Task: estimate the LDA result for IrO2 (space group P42/mnm).
Answer: magnetic moment 0.00 μB/atom